Calculated properties

RbMnP₃O₉ (#146)
functional: r²SCAN+U shifted to the HSE06 gap
no(589 nm): 1.53
refractive index n in the crystallographic c direction at λ = 589 nm: 1.51

C₁₅H₈BrCl₂FO (#7)
functional: r²SCAN+rVV10 shifted to the HSE06 gap
n (λ = 589 nm, E at 39° to c): 1.81
n (E ∥ b, λ = 589 nm): 1.90
refractive index for 589 nm light polarised at an angle of 34° to the a-axis: 2.14

PbLu₂Se₄ (#62)
functional: r²SCAN shifted to the HSE06 gap + spin-orbit coupling
refractive index along the a axis at 589 nm: 3.29
n (E ∥ b, λ = 589 nm): 3.28
refractive index n in the crystallographic c direction at λ = 589 nm: 3.31

Bi2V3(PO4)6 (P1)
functional: r²SCAN+U shifted to the HSE06 gap
refractive index for 589 nm light polarised at an angle of 13° to the a-axis: 1.98
n (λ = 589 nm, E at 42° to c): 2.13
principal refractive index at 589 nm (32° from b): 2.57

Na₂(SH)Br (#11)
functional: r²SCAN shifted to the HSE06 gap
n (λ = 589 nm, E at 34° to c): 1.76
n (E ∥ b, λ = 589 nm): 1.76
refractive index for 589 nm light polarised at an angle of 40° to the a-axis: 1.77

BaTe3O7 (P21/c)
functional: r²SCAN shifted to the HSE06 gap
refractive index for 589 nm light polarised at an angle of 47° to the a-axis: 2.06
n (E ∥ b, λ = 589 nm): 2.09
n (λ = 589 nm, E at 16° to c): 2.17

Ba₃MnMo₂O₉ (#5)
functional: r²SCAN+U shifted to the HSE06 gap
refractive index for 589 nm light polarised at an angle of 30° to the a-axis: 2.01
n (E ∥ b, λ = 589 nm): 2.06
n (λ = 589 nm, E at 30° to c): 2.21

Cs₃NbPoS₃ (#160)
functional: r²SCAN+rVV10 shifted to the HSE06 gap
no(589 nm): 2.25
refractive index n in the crystallographic c direction at λ = 589 nm: 2.40

NaSmS2 (R-3m)
functional: r²SCAN shifted to the HSE06 gap
no(589 nm): 2.39
refractive index n in the crystallographic c direction at λ = 589 nm: 2.24

barium peroxide (#64)
functional: r²SCAN shifted to the HSE06 gap
refractive index along the a axis at 589 nm: 1.79
n (E ∥ b, λ = 589 nm): 1.92
refractive index n in the crystallographic c direction at λ = 589 nm: 1.79
measured: BaO2 (I4/mmm): refractive index 1.775 (at 589 nm, middle principal value)

post-perovskite calcium stannate
functional: r²SCAN shifted to the HSE06 gap
refractive index along the a axis at 589 nm: 1.99
n (E ∥ b, λ = 589 nm): 1.96
refractive index n in the crystallographic c direction at λ = 589 nm: 1.92

Pb₂NiNpO₈ (#65)
functional: r²SCAN+U shifted to the HSE06 gap
refractive index along the a axis at 589 nm: 2.37
n (E ∥ b, λ = 589 nm): 2.29
refractive index n in the crystallographic c direction at λ = 589 nm: 2.52

C2H7O8P2Yb (P-1)
functional: r²SCAN+rVV10 shifted to the HSE06 gap
n (λ = 589 nm, E at 31° to c): 1.57
n(589 nm, E nearly ⊥ ac): 1.58
refractive index for 589 nm light polarised at an angle of 37° to the a-axis: 1.62

Gd₄Si₃S₁₂ (#14)
functional: r²SCAN shifted to the HSE06 gap
n (E ∥ b, λ = 589 nm): 2.37
refractive index for 589 nm light polarised at an angle of 39° to the a-axis: 2.37
n (λ = 589 nm, E at 18° to c): 2.40

Rb3Ag2CaF9 (P-3m1)
functional: r²SCAN shifted to the HSE06 gap
no(589 nm): 0.65
refractive index n in the crystallographic c direction at λ = 589 nm: 1.87

BaEu₂V₂O₈ (#166)
functional: r²SCAN shifted to the HSE06 gap
no(589 nm): 3.42
refractive index n in the crystallographic c direction at λ = 589 nm: 3.38

KNaZnTe₂ (#15)
functional: r²SCAN+rVV10 shifted to the HSE06 gap
n (E ∥ b, λ = 589 nm): 2.39
refractive index at 589 nm for light polarized almost perpendicular to the bc plane: 2.41
n (λ = 589 nm, E at 4° to c): 2.52

Cs₃Ca₂USe₆ (#12)
functional: r²SCAN+rVV10 shifted to the HSE06 gap
refractive index along c* at a wavelength of 589 nm: 2.32
refractive index for 589 nm light polarised at an angle of 6° to the a-axis: 2.40
principal refractive index at 589 nm (5° from b): 2.40

C₁₅H₁₀CsNO₅ (#4)
functional: r²SCAN+rVV10 shifted to the HSE06 gap
n (E ∥ b, λ = 589 nm): 1.57
n (λ = 589 nm, E at 43° to c): 2.02
refractive index for 589 nm light polarised at an angle of 32° to the a-axis: 2.06

Na₇NbP₄ (#31)
functional: r²SCAN shifted to the HSE06 gap
refractive index along the a axis at 589 nm: 3.45
n (E ∥ b, λ = 589 nm): 3.55
refractive index n in the crystallographic c direction at λ = 589 nm: 3.62

SrAg₂InF₈ (#2)
functional: r²SCAN shifted to the HSE06 gap
n (λ = 589 nm, E at 6° to c): 1.14
index of refraction for 589 nm light polarized perpendicular to the bc-plane: 1.60
n(589 nm, E nearly ⊥ ac): 1.70

Cs₃K₂AuBi₂ (#166)
functional: r²SCAN+rVV10 shifted to the HSE06 gap
no(589 nm): 3.30
refractive index n in the crystallographic c direction at λ = 589 nm: 4.94

Ba2PbB6O12 (R-3)
functional: r²SCAN shifted to the HSE06 gap + spin-orbit coupling
no(589 nm): 1.78
refractive index n in the crystallographic c direction at λ = 589 nm: 1.70

thallium(I) nitrate-II
functional: r²SCAN shifted to the HSE06 gap
no(589 nm): 1.93
refractive index n in the crystallographic c direction at λ = 589 nm: 1.95
measured: TlNO3 (orthorhombic, Pnma): refractive index 1.817 (at 589 nm)